Calculated properties

We ran r²SCAN+rVV10 on the reaction Mg(C5H5)2(g) → MgC5H5* + C5H5* (dissociative adsorption; MgC5H5 goes to the N atom and C5H5 to the Ga atom) at two bonded surface atoms (bare Ga and bare N) on clean GaN (10$\bar{1}$0) facet (1.32 nm² surface cell) (remark: not checked against measurements) and found that its reaction energy (from the separated reactants to the product, at the best site found) is -1.05 eV.

We ran r²SCAN on an O vacancy with added H and F near the interface of amorphous Al2O3 on bixbyite In2O3(001) (0.1 Å into the amorphous Al2O3 from interface 1) (remark: one site in one model; shallow levels aren't counted) and found that its stable charge across the gap of bixbyite In2O3 is 2 e.

We ran HSE06-D3(BJ)//r²SCAN+rVV10 on the etch step (*N)2SiF2 + CF4(g) → (*N)SiF3 + *N(CF3) (CF4 breaking the Si-N back bond; once the site has reacted with 1 HF) on amorphous Si$_3$N$_4$ terminated with 4.3 F atoms and 4.3 NH groups per nm² (reacting Si: initial d(Si-F) = 1.58, 1.58 Å, d(Si-N) = 1.72, 1.74 Å, 1.72 Å bond broken, 1.16 nm² supercell) (remark: not checked against measurements; its edge-sharing tetrahedra may be unusually reactive; one patch of a glass that a learned potential made; one site of one small amorphous model; the surface is metastable, as it has a lower form) and found that its reaction energy (from the separated reactants to the product) is -0.69 eV.

When the aqueous equilibrium [Sn(H2O)5]²⁺ + C5H7O2⁻ ⇌ [Sn(C5H7O2)(H2O)2]⁺ + 3 H2O (ligand, in any protonation state: acetylacetonate) is calculated with r²SCAN-D4/SMD//B3LYP-D4 with no outer waters (remark: the same calculation in ωB97M-V/SMD missed its lab check; the method's mean absolute error on like measurements is 8.8 log units), the log10 of the binding constant at 25 °C is 20.2.